Simulation summary

According to r²SCAN, EuAl (Pmmn, no. 59) has a cell volume per atom of 26.7 Å3/atom.